First-principles data

formula; system; functional; remark; core-level Ru 3d5/2 binding energy (from the Fermi level, calibrated to one measured line) [eV]
bare RuAl(110) surface; "surface Ru atom (bonded to 6 Al and 4 Ru, and to N of the adsorbate; 0.1 Å above the adsorbate-free surface's top heavy atom) beside intact adsorbed EtNH2, θ = 1.00 nm⁻²"; RPBE ΔSCF on r2SCAN+rVV10 geometries; "its lab check passed, but had no case like this; its calibration, in a metal, may not carry over"; 278.89